We ran r²SCAN on a Ga atom (neighbours O at 1.89, 1.91, 1.93, 1.93 and 2.01 Å; nearest metal Ga at 2.87 Å; 3.29 Å from the defect) at an O vacancy holding one H (charge 0; as H on metal; the missing O was bonded to 3 Ga; nearest metals Ga at 1.8 Å, Ga at 1.9 Å, Ga at 2.2 Å, Ga at 3.3 Å and In at 3.9 Å) in amorphous indium-gallium oxide (1:5 In:Ga) (remark: a learned potential made the glass; the structure isn't a minimum in HSE06; this form is never the stable one in HSE06) and found that its s contribution to the local spin moment in the PAW sphere is 0.007 electrons, its p-orbital spin population in the atom's PAW sphere is 0.006 electrons and its d-projected spin population within the atomic PAW sphere is 0.001 electrons.